Computed values

baddeleyite-type hafnium oxide, iron at an interstitial site, most stable geometry for each charge state by DFT-r2SCAN (remark: the supercell may bias an open shell's anisotropy; not checked against measurements) -> min eig(P_ij), elastic dipole tensor, q = +3, E_F − E_VBM = 0 (positive for expansion) 2.9 eV, intermediate principal component of the defect elastic dipole in charge state +3, Fermi energy at the valence-band maximum, positive for a defect that expands the host 9.3 eV, highest elastic dipole principal value for the defect with charge +3, Fermi level at the top of the valence band (expansion positive) 17.7 eV
aluminum nitride (AlN), complex formed by substitutional germanium on the aluminum site and substitutional zirconium on the aluminum site, most stable geometry for each charge state by DFT-HSE06 (remark: not checked against measurements) -> min eig(P_ij), elastic dipole tensor, q = -1, E_F − E_VBM = 0 (positive for expansion) 12.8 eV, intermediate principal component of the defect elastic dipole in charge state -1, Fermi energy at the valence-band maximum, positive for a defect that expands the host 24.8 eV, highest elastic dipole principal value for the defect with charge -1, Fermi level at the top of the valence band (expansion positive) 27.5 eV
monoclinic ZrO2 (space group P21/c), Y on Zr's site next to a vacancy of O, in its lowest form at each charge by DD-r2SCAN (remark: not checked against measurements) -> min eig(P_ij), elastic dipole tensor, q = -1, E_F − E_VBM = 0 (positive for expansion) 4.2 eV, intermediate principal component of the defect elastic dipole in charge state -1, Fermi energy at the valence-band maximum, positive for a defect that expands the host 5.5 eV, highest elastic dipole principal value for the defect with charge -1, Fermi level at the top of the valence band (expansion positive) 10.0 eV
4H-silicon carbide (space group P6_3mc), complex formed by substitutional scandium on the silicon site and fluorine at an interstitial site, most stable geometry for each charge state by DFT-HSE06 (remark: not checked against measurements) -> min eig(P_ij), elastic dipole tensor, q = +1, E_F − E_VBM = 0 (positive for expansion) 24.1 eV, intermediate principal component of the defect elastic dipole in charge state +1, Fermi energy at the valence-band maximum, positive for a defect that expands the host 24.9 eV, highest elastic dipole principal value for the defect with charge +1, Fermi level at the top of the valence band (expansion positive) 31.4 eV